First-principles data

protonolysis reaction MoI4 + CH3CH(CH3)OH → Mo(CH3CH(CH3)O)I3 + HI in the gas phase by transition-state theory with Eckart tunneling on r2SCAN-D4//ωB97X-D3(BJ) (remark: the same calculation in ωB97M-V missed its lab check on rates) → log10 of the rate constant in cm³ molecule⁻¹ s⁻¹ (100 °C, high-pressure limit) -17.5, log10 of the rate constant in cm³ molecule⁻¹ s⁻¹ (200 °C, high-pressure limit) -17.0, log10 of the rate constant in cm³ molecule⁻¹ s⁻¹ (300 °C, high-pressure limit) -16.6, log10 of the rate constant in cm³ molecule⁻¹ s⁻¹ (400 °C, high-pressure limit) -16.3
gas-phase abstraction SiH(N(CH3)2)3 + CH3 → Si(N(CH3)2)3 + CH4 by transition-state theory with Eckart tunneling on PBE0-D3(BJ)//ωB97X-D3(BJ) → log10 of the rate constant in cm³ molecule⁻¹ s⁻¹ (100 °C, high-pressure limit) -15.1, log10 of the rate constant in cm³ molecule⁻¹ s⁻¹ (200 °C, high-pressure limit) -14.6, log10 of the rate constant in cm³ molecule⁻¹ s⁻¹ (300 °C, high-pressure limit) -14.2, log10 of the rate constant in cm³ molecule⁻¹ s⁻¹ (400 °C, high-pressure limit) -13.9
gas-phase conversion of Al(C2H5)I2 to AlI3 via protonolysis by HI with release of C2H6 by transition-state theory with Eckart tunneling on PBE0-D3(BJ)//ωB97X-D3(BJ) (remark: the same calculation in ωB97M-V missed its lab check on rates) → log10 of the rate constant in cm³ molecule⁻¹ s⁻¹ (100 °C, high-pressure limit) -14.3, log10 of the rate constant in cm³ molecule⁻¹ s⁻¹ (200 °C, high-pressure limit) -14.2, log10 of the rate constant in cm³ molecule⁻¹ s⁻¹ (300 °C, high-pressure limit) -14.1, log10 of the rate constant in cm³ molecule⁻¹ s⁻¹ (400 °C, high-pressure limit) -14.1
the gas-phase protolysis Hf(OH)3Cl + H2O → Hf(OH)4 + HCl by transition-state theory with Eckart tunneling on r2SCAN-D4//ωB97X-D3(BJ) (remark: the same calculation in ωB97M-V missed its lab check on rates) → log10 of the rate constant in cm³ molecule⁻¹ s⁻¹ (100 °C, high-pressure limit) -15.2, log10 of the rate constant in cm³ molecule⁻¹ s⁻¹ (200 °C, high-pressure limit) -14.7, log10 of the rate constant in cm³ molecule⁻¹ s⁻¹ (300 °C, high-pressure limit) -14.4, log10 of the rate constant in cm³ molecule⁻¹ s⁻¹ (400 °C, high-pressure limit) -14.1
vapor-phase exchange reaction [Cu(acac)2] + SiH2I2 → [Cu(acac)I] + SiH2IOC(CH3)(CHC(CH3)(O)), acac: acetylacetonate by transition-state theory with Eckart tunneling on ωB97M-V//ωB97X-D3(BJ) (remark: not checked against measurements; part of the path wasn't followed, so the barrier may be higher) → log10 of the rate constant in cm³ molecule⁻¹ s⁻¹ (100 °C, high-pressure limit) -20.2, log10 of the rate constant in cm³ molecule⁻¹ s⁻¹ (200 °C, high-pressure limit) -19.3, log10 of the rate constant in cm³ molecule⁻¹ s⁻¹ (300 °C, high-pressure limit) -18.8, log10 of the rate constant in cm³ molecule⁻¹ s⁻¹ (400 °C, high-pressure limit) -18.3
gas-phase abstraction channel Ir(EtCp)(CO)2 + NH2 → Ir(cyclo[C(CHCH3)CHCHCHCH])(CO)2 + NH3 by transition-state theory with Eckart tunneling on PBE0-D3(BJ)//ωB97X-D3(BJ) (remark: not checked against measurements) → log10 of the rate constant in cm³ molecule⁻¹ s⁻¹ (100 °C, high-pressure limit) -14.0, log10 of the rate constant in cm³ molecule⁻¹ s⁻¹ (200 °C, high-pressure limit) -13.8, log10 of the rate constant in cm³ molecule⁻¹ s⁻¹ (300 °C, high-pressure limit) -13.7, log10 of the rate constant in cm³ molecule⁻¹ s⁻¹ (400 °C, high-pressure limit) -13.6
abstraction reaction Nb(CH3O)5 + OH → Nb(CH3O)4(HCHO) + H2O in the gas phase by transition-state theory with Eckart tunneling on ωB97M-V//ωB97X-D3(BJ) (remark: not checked against measurements; in ωB97M-V at 300 °C it's limited by collisions, so only an upper bound; overstated, as the saddle lies below the reactants) → log10 of the rate constant in cm³ molecule⁻¹ s⁻¹ (100 °C, high-pressure limit) -9.3, log10 of the rate constant in cm³ molecule⁻¹ s⁻¹ (200 °C, high-pressure limit) -9.2, log10 of the rate constant in cm³ molecule⁻¹ s⁻¹ (300 °C, high-pressure limit) -9.2, log10 of the rate constant in cm³ molecule⁻¹ s⁻¹ (400 °C, high-pressure limit) -9.2
the gas-phase protolysis TaH3Cp2 + PH3 → TaH3(PH2)Cp + CpH by transition-state theory with Eckart tunneling on r2SCAN-D4//ωB97X-D3(BJ) (remark: the same calculation in ωB97M-V missed its lab check on rates) → log10 of the rate constant in cm³ molecule⁻¹ s⁻¹ (100 °C, high-pressure limit) -41.8, log10 of the rate constant in cm³ molecule⁻¹ s⁻¹ (200 °C, high-pressure limit) -35.7, log10 of the rate constant in cm³ molecule⁻¹ s⁻¹ (300 °C, high-pressure limit) -31.7, log10 of the rate constant in cm³ molecule⁻¹ s⁻¹ (400 °C, high-pressure limit) -28.8